Simulation summary

r2SCAN+rVV10 gives the etch step (*O)3Si(OH) + HF(g) → (*O)3SiF + H2O(g) (HF replacing OH, with a neighbouring group of the surface as the proton's relay) on α-quartz SiO2(10-10) with 7.6 vicinal silanols per nm² (1.31 nm² cell) (remark: not checked against measurements) a pre-reaction adsorption energy (negative = favorable) of -0.68 eV, an energy of the separated products relative to the separated reactants of -0.02 eV, a relative energy of the adsorbed product state (separated reactants = 0) of -0.43 eV and a desorption energy E_des of the volatile product of 0.41 eV.
ωB97M-V//r2SCAN+rVV10 with a CCSD(T) cluster correction gives the reaction SiCl4(g) + H* → SiCl3* + HCl(g) (exchange with a surface group; the two bonds swap partners) at a surface Si atom at a step's edge on H-covered Si(001)-2×1 with unrebonded SB steps (4.73 nm² cell) (remark: not checked against measurements) an adsorption energy prior to reaction, negative for binding of -0.37 eV, an overall reaction energy, from separated reactants to separated products of 0.74 eV, an energy change from separated reactants to products still adsorbed on the surface of 0.52 eV and an energy of desorption of the gaseous product of 0.22 eV.
r2SCAN+rVV10 gives the etch step (*N)2(*NH)SiCl + HF(g) → (*N)2SiClF···*NH2 (HF adding across the Si-N back bond (to *NH)) on (0001)-oriented β-Si3N4 covered by NH2 and NH species at respective areal densities of 6.0 and 6.0 per nm² (1.50 nm² cell) (remark: not checked against measurements) a pre-reaction adsorption energy (negative = favorable) of -0.76 eV, an energy of reaction (infinitely separated reactants to product) of 0.17 eV and a reaction energy E_rxn of product formation at the best site located, referenced to infinitely separated reactants of 0.12 eV.
RPBE//r2SCAN+rVV10 predicts that the etch step *HfBr + HBr(g) → *HfBr-Br + H (on 1 O) (HBr splitting its H-Br bond; once the site has reacted with 1 HBr) on clean amorphous HfO2 surface (1.19 nm² cell) (remark: not checked against measurements; one patch of a glass that a learned potential made) has a pre-reaction adsorption energy, negative for a bound state of -0.08 eV.
r2SCAN+rVV10 gives the reaction C2H2(g) → C2H2* (addition to dangling bonds; one C atom bonds to each site) at the two atoms of one dimer (bare Ge and bare Ge) on 2×1-reconstructed Si(001), otherwise H-terminated (2.36 nm² cell) (remark: not checked against measurements) an adsorption energy prior to reaction, negative for binding of -0.51 eV and an E_rxn (product vs. separated reactants) of -2.19 eV.
HSE06-D3(BJ)//r2SCAN+rVV10 gives the reaction O-H* + Ti(OiPr)4 → O-Ti(OiPr)3* + iPrOH (first ligand exchange) on Ge(100)-(2×1), with one OH and one H on each dimer, and every OH on the same side of the row (1.28 nm² cell) (remark: not checked against measurements) an adsorption energy prior to reaction, negative for binding of -1.35 eV, an overall reaction energy, from separated reactants to separated products of -1.00 eV, an E_rxn at the most stable site found (separated products vs. separated reactants) of -1.05 eV, an energy change from separated reactants to products still adsorbed on the surface of -1.39 eV and an energy of desorption of the gaseous product of 0.39 eV.